First-principles data

reaction Co(Me-amd)2* + H* → Co(Me-amd)* + HMe-amd* on Si-terminated CoSi2(111), HMe-amd: N,N'-dimethylacetamidine, Me-amd: N,N'-dimethylacetamidinate; rev-vdW-DF2 (remark: this method puts whole depositions too far uphill); reaction energy (each species adsorbed separately) -0.71 eV
the reaction Ir(EtCp)(cod)* + H* → Ir(cod)* + EtCpH* on Si-terminated IrSi(011) (axes b < a < c), EtCpH: 1-ethylcyclopentadiene, cod: 1,5-cyclooctadiene; rev-vdW-DF2 (remark: this method puts whole depositions too far uphill); reaction energy (each species adsorbed separately) -2.43 eV
a-HfO2 slab with 6.7 surface OH per nm², reaction OH* + BuSH → SBu* + H2O (BuSH = butanethiol), 1.19 nm² cell; HSE06-D3(BJ)//r2SCAN+rVV10 (remark: not checked against measurements; one patch of a glass that a learned potential made); reaction energy (from the separated reactants to the adsorbed products) -0.78 eV; reaction energy (from the separated reactants to the separated products) 0.62 eV; desorption energy of the gaseous product 1.40 eV
clean W(110), reaction [C6H13S]* + Mo(CO)6 → [C6H13S]Mo(CO)5* + CO at a full inhibitor layer of hexanethiol (bound by HexSH → C6H13S* + ½ H2; 6.1 per nm²), 1.48 nm² cell; optB88-vdW//r2SCAN+rVV10 (remark: not checked against measurements; other bonds change too; the separated products may be too high); reaction energy (from the separated reactants to the separated products) 2.02 eV
Ti(NH3)I3* → Ti(NH3)I2* + I* on N/Ti-terminated TiN(100); optB88-vdW//rev-vdW-DF2 (remark: this method puts whole depositions too far uphill); reaction energy (each species adsorbed separately) 0.58 eV
low-k organosilicate glass (SiCOH) with a 2:3 CH3:Si ratio (Si27C18O45H54 supercell), reaction Si-CH3 + H2O → Si-OH + CH4 of one molecule with one Si-CH3 bond, at one 1.83 Å bond picked for a low transition state, with the attacked Si bonded to 3 O and 1 C, and the leaving C to 3 H and 1 Si at angles of 111°, 111° and 111° to the bond; rev-vdW-DF2 on r2SCAN+rVV10 geometries (remark: the same calculation in r2SCAN+rVV10 missed its lab check on reaction energies; the glass is a bond-switching model); reaction energy (from the free gas and the empty glass, with the by-product removed to the gas, negative if favourable) -1.02 eV
elementary step BH* → B* + H* on F/Rh(111) (F precoverage 13.9 nm⁻²), 1.01 nm² cell; r2SCAN+rVV10//rev-vdW-DF2 (remark: not checked against measurements; an adsorbed state may be short-lived; an adsorbed atom has sunk below the surface; the slab's lower magnetic state isn't used); reaction energy (each species adsorbed separately) 1.65 eV
reaction Co(tmeda)Cl* → Co(tmeda)* + Cl* on Al/Co-terminated CoAl(110), tmeda: tetramethylethylenediamine; optB88-vdW//rev-vdW-DF2 (remark: this method puts whole depositions too far uphill); reaction energy (each species adsorbed separately) -0.66 eV
C2H2 + O → CHC + OH reaction with all species adsorbed on Cu(111); r2SCAN+rVV10//rev-vdW-DF2 (remark: not checked against measurements); reaction energy (each species adsorbed separately) 0.02 eV
reaction Al(EtCp)Cl* → AlCl* + (EtCp)* on Al-terminated RuAl(100); r2SCAN+rVV10//rev-vdW-DF2 (remark: this method puts whole depositions too far uphill); reaction energy (each species adsorbed separately) 0.52 eV
the reaction Ta(C2H5)(CH3)3Cl* → Ta(C2H4)(CH3)3Cl* + H* on Al-terminated Al3Ta(110); RPBE//rev-vdW-DF2 (remark: this method puts whole depositions too far uphill); reaction energy (each species adsorbed separately) 0.39 eV
the reaction CN* → C* + N* on Si-terminated C54-TiSi2(111); r2SCAN+rVV10//rev-vdW-DF2 (remark: not checked against measurements; the surface itself rearranges); reaction energy (each species adsorbed separately) -1.33 eV
*Ti(CH3)2 + *H → *Ti(CH3) + *CH4 over Si-terminated TiSi(210) (cell axes b < c < a); optB88-vdW//rev-vdW-DF2 (remark: this method puts whole depositions too far uphill); reaction energy (each species adsorbed separately) 0.36 eV
a-Al2O3 slab with 7.2 surface OH per nm², reaction Mo(CO)6 → Mo(CO)5* + CO at a full inhibitor layer of ethanol (bound by EtOH + OH* → C2H5O* + H2O; 5.4 per nm²), 1.11 nm² cell; HSE06-D3(BJ)//r2SCAN+rVV10 (remark: not checked against measurements; a surface atom is drawn up, over an unknown barrier; one patch of a glass that a learned potential made; the slab has a lower form); reaction energy (from the separated reactants to the adsorbed products) 1.92 eV; reaction energy (from the separated reactants to the separated products) 2.01 eV
reaction Al(CH3CH(CH2)CH3)3Br* + TiBr3* → Al(CH3CH(CH2)CH3)2Br* + Ti(CH3CH(CH2)CH3)Br3* on Al-terminated γ-TiAl(110); r2SCAN+rVV10//rev-vdW-DF2 (remark: this method puts whole depositions too far uphill; the energy of spin polarization is rev-vdW-DF2's; the slab's lower magnetic state isn't used); reaction energy (each species adsorbed separately) -0.69 eV
reaction cyclo[CH(CH(CH3)2)CH2CH2CH(CH3)CH2CH2]* → cyclo[C(CH(CH3)2)CH2CH2CH(CH3)CH2CH2]* + H* on Ru(0001); optB88-vdW//rev-vdW-DF2 (remark: not checked against measurements); reaction energy (each species adsorbed separately) 0.36 eV